Compound  Space group  System  Theory  Remark  Result
nickel disilicide (NiSi2)  Fm-3m  free-standing (111) slab, 1.24 nm thick,, 12 atomic planes, both surfaces ending in Si 0.78 Å above the adjacent Ni plane as cut, ordered H overlayer adsorbed on the upper surface at a coverage of 8 atoms nm⁻²  RPBE on rescaled r2SCAN geometries  not checked against measurements  adsorption energy per H atom (against ½ H2, negative if bound, without zero-point energy) -0.20 eV
the reaction CHCO* → CHC* + O* on Mo(321)  -  -  optB88-vdW//rev-vdW-DF2  the same calculation in rev-vdW-DF2 missed its lab check  activation barrier from the adsorbed reactant 0.35 eV
non-crystalline InGaZnO4 formed by cooling at 270 kelvin per picosecond  -  Ga atom (neighbours O at 1.85, 1.87 and 1.92 Å; H at 1.57 Å; nearest metal Zn at 3.04 Å; 1.57 Å from the defect) at an O vacancy holding two H (charge +2; as one H on metal and a hydroxyl; the missing O was bonded to 2 In and 1 Ga; nearest metals Ga at 1.8 Å, In at 2.4 Å, Zn at 2.9 Å, In at 3.0 Å and In at 3.7 Å)  HSE06 on r2SCAN geometries  such values missed their lab check; a learned potential made the glass  quadrupole coupling C_Q of ⁷¹Ga -28.7 MHz; field-gradient asymmetry η 0.53
the aqueous cleavage of the Si-O bond of Si(NH2)(OH)2-OSiH3 (a cluster model of silicon oxynitride) by HF2⁻  -  3 further explicit waters, etchant at 1 mol/L, associative path  PBE0-D3(BJ)/SMD//B3LYP-D4  this method missed its lab check; the change with temperature is unreliable; probably overstates the barrier, as another protonated group would leave first  log10 of the Eyring rate per bond in s⁻¹ (80 °C, 1 mol/L of etchant) 3.3
non-crystalline Al2O3 with 7.2 surface OH groups per square nanometer  -  reaction Zr(NMe2)4 → Zr(NMe2)3* + NMe2* (Zr(NMe2)4 = tetrakis(dimethylamido)zirconium), supercell area of 1.11 nm²  ωB97M-V//r2SCAN+rVV10  r2SCAN+rVV10 missed its lab check on barriers; crowded by its periodic images; includes a surface proton's move; one patch of a glass that a learned potential made; other bonds change too; the saddle may be that of another motion; the slab has a lower form  activation barrier (from the adsorbed state) 1.19 eV
gas-phase reaction Ru(dmbd)(CO)2 + cyclo[NHSiH2NHSiH2] → RuH(cyclo[NSiH2NHSiH2])(dmbd)(CO)2  -  second reactant: a molecular model of a silazane ring of two Si; surface modeled: silicon nitride; dmbd: 2,3-dimethylbutadiene  transition-state theory with Eckart tunneling on ωB97M-V//ωB97X-D3(BJ)  not checked against measurements; the pair has a much lower bound form, so the molecule may stay on the site instead; a structure keeps a stray imaginary mode; part of the path wasn't followed, so the barrier may be higher  log10 of the reaction probability per collision (100 °C, high-pressure limit) -13.8; log10 of the reaction probability per collision (200 °C, high-pressure limit) -12.2; log10 of the reaction probability per collision (300 °C, high-pressure limit) -11.2; log10 of the reaction probability per collision (400 °C, high-pressure limit) -10.4
Ge–H bond scission by OH⁻(aq) in the SiGe model cluster GeH(SiH3)F–H  -  with 3 extra explicit water molecules and 1 M etchant, via an associative route  ωB97M-V/C-PCM//B3LYP-D4  this method missed its lab check; the change with temperature is unreliable; ωB97M-V's barriers for Ge and SiGe are far above those from measured etch rates  log10 of the Eyring rate per bond in s⁻¹ (80 °C, 1 mol/L of etchant) -2.6
gaseous [Y(OMe)3]2  -  -  PBE0-D3(BJ)  -  dipole moment 0.03 D; HOMO energy -7.14 eV; theoretical HOMO-LUMO gap 6.22 eV; zero-point energy 647.8 kJ/mol; standard entropy at 298 K 762 J/(mol K); harmonic wavenumber of the strongest infrared band 1197 cm-1
AbA/BcB/CaC/AbA/BcB/CaC/AbA-stacked 7-layer MoSe2  -  sites labeled bottom to top, uppercase for anions and lowercase for cations  optB86b-vdW  not checked against measurements  mean electrostatic potential at layer 2's atoms minus layer 1's (from the bottom) -42.3 mV; mean electrostatic potential at layer 3's atoms minus layer 2's (from the bottom) -52.7 mV; mean electrostatic potential at layer 4's atoms minus layer 3's (from the bottom) -52.7 mV; mean electrostatic potential at layer 5's atoms minus layer 4's (from the bottom) -52.7 mV; mean electrostatic potential at layer 6's atoms minus layer 5's (from the bottom) -52.8 mV; mean electrostatic potential at layer 7's atoms minus layer 6's (from the bottom) -60.6 mV
H-covered 4H-SiC(11-20)  -  reaction H* → H(g) (desorption of a radical) at a surface Si atom, surface supercell of 1.07 nm²  RPBE//r2SCAN+rVV10  not checked against measurements  desorption energy 3.70 eV
AlN(0001) with 75% of the top-layer Al atoms terminated by NH2 and 25% by NH3  -  etch step *Al + *NH2 + HF(g) + H2O(g) → *Al-F + H2O(g) + NH3(g) (HF turning NH2 into NH3, with H2O as the proton's relay), in-plane cell area of 1.00 nm²  r2SCAN+rVV10  the polar slab has an unscreened field  zero-point correction to the activation barrier (from an intermediate) 0.03 eV; zero-point correction to the transition-state energy (relative to the separated reactants) 0.27 eV; zero-point correction to the co-adsorption energy of both molecules before reaction 0.18 eV; zero-point correction to the reaction energy (from the separated reactants to the separated products) 0.01 eV
Si(100)-(2×1), with one H on each dimer atom  -  etch step (*Si)SiCl3 + HCl(g) → *SiH + SiCl4(g) (HCl breaking the last Si-Si back bond; once the site has reacted with 2 HCl), 1.18 nm² cell  r2SCAN+rVV10  other bonds change too  zero-point correction to the activation barrier (from the adsorbed state) -0.07 eV; zero-point correction to the transition-state energy (relative to the separated reactants) -0.05 eV; zero-point correction to the reaction energy (from the separated reactants to the separated products) 0.05 eV
nitrogen-on-oxygen substitutional defect in amorphous indium-gallium-zinc oxide (In:Ga:Zn molar ratio of 1:4:1)  -  in place of an O atom that had three Ga nearest neighbors at 1.88, 1.89 and 2.00 Å  HSE  a learned potential made the glass; not checked against measurements, and a related check on crystals missed; a single hole may be bound too weakly; one site in one model; may include the glass's own relaxation; includes a lasting rearrangement of the glass  transition level below conduction band (+1/0) 1.32 eV; transition level above valence band (+1/0) 1.70 eV
PF3 adsorbate layer on Si-terminated IrSi(011), indexed with b < a < c  -  A = 1.57 nm²  rev-vdW-DF2  -  work function (0.6 per nm²) 5.04 eV; mean Bader charge per adsorbate (0.6 per nm²) 0.02 e; work function (1.3 per nm²) 5.12 eV; mean Bader charge per adsorbate (1.3 per nm²) 0.03 e; work function (1.9 per nm²) 5.18 eV; mean Bader charge per adsorbate (1.9 per nm²) 0.03 e
non-crystalline In–Ga–Zn oxide with [In]:[Ga]:[Zn] = 3:1:1  -  In atom (bonded to 6 O; 3.55 Å from the defect) at interstitial H (charge -1; as H on metal; nearest metals In at 1.7 Å, In at 2.1 Å, In at 3.1 Å, In at 3.5 Å and Ga at 4.0 Å)  r²SCAN  not checked against measurements; a learned potential made the glass; usually not the lowest form at this charge; includes a lasting rearrangement of the glass; without the cell's charged background, about 0.2 eV higher per unit of positive charge; with the core hole its sign may differ  initial-state In 1s binding-energy shift (relative to its element's mean in the defect-free film) 0.13 eV; initial-state In 1s binding-energy shift (relative to the same atom without the defect) 0.05 eV
adsorbed CH3NCH2 on Al-terminated θ-CuAl2(001)  -  -  detailed balance with unit sticking on r2SCAN+rVV10//rev-vdW-DF2  the same calculation in rev-vdW-DF2 missed its lab check on binding energies  log10 of the desorption rate constant in s⁻¹ (200 °C) -9.7; log10 of the desorption rate constant in s⁻¹ (300 °C) -4.9; log10 of the desorption rate constant in s⁻¹ (400 °C) -1.5
sphalerite-type AlN with Er occupying 8.33% of the cation sublattice  -  zero external stress, random alloy modelled by one Al44Er4N48 SQS  r2SCAN+rVV10  -  volume per cation site 21.79 Å³
F_O in the TiN(001)–m-HfO2(010)–TiN(001) capacitor stack with 3.7 surplus O per nm²  -  site coordinated to 2 Hf and 1 Ti, 2.0 Å from the electrode's surface plane at interface 1, 9.4×10¹³ cm⁻²  HSE  one site in one model; not checked against measurements  formation energy at the electrode's Fermi level (against F2 molecules and O2 molecules) -0.14 eV
gas-phase ion-pair formation e⁻ + AlMe(OMe)2 → AlMe(OMe)⁺ + OCH3⁻ + e⁻  -  -  ωB97M-V//ωB97X-D3(BJ)  not checked against measurements  thermochemical threshold energy at 0 K 9.74 eV
anatase (titanium dioxide)  -  (H_i + v_Ti) complex, defect charge -3, C1 point symmetry  PBEsol at r2SCAN's lattice  -  bond length H-O (at the defect) 1.017 Å; distance H···O (to the nearest acceptor that the defect's H faces) 1.609 Å
an isolated pair of neutral Cu and Ta atoms  -  lowest electronic state found  scalar-relativistic r2SCAN  -  highest occupied orbital energy (1.4 Å apart) -3.75 eV; highest occupied orbital energy (1.5 Å apart) -4.32 eV; highest occupied orbital energy (1.6 Å apart) -4.31 eV; highest occupied orbital energy (1.8 Å apart) -4.18 eV; highest occupied orbital energy (2 Å apart) -4.07 eV; highest occupied orbital energy (2.2 Å apart) -4.06 eV
the gas-phase dissociative electron attachment e⁻ + ZnHPh → ZnPh + H⁻  -  -  PBE0-D3(BJ)//ωB97X-D3(BJ)  not checked against measurements  thermochemical threshold energy at 0 K 2.63 eV
W6 cluster adsorbed on clean GaN(10-10)  -  unreacted adsorbed state  rev-vdW-DF2  the same calculation in r2SCAN+rVV10 missed its lab check; a larger cell may hold a lower, longer shape; the flat form isn't level  energy of the heaped or upright form less the flat-lying form -0.02 eV
amorphous HfO2 with 6.7 OH per nm²  -  tetrakis(dimethylamido)hafnium adsorbed on a full inhibitor layer of aniline (bound by aniline + OH* → C6H6N* + H2O; 4.2 per nm²), 1.19 nm² cell  optB88-vdW//r2SCAN+rVV10  not checked against measurements; one patch of a glass that a learned potential made  molecular adsorption energy (negative if bound) -0.97 eV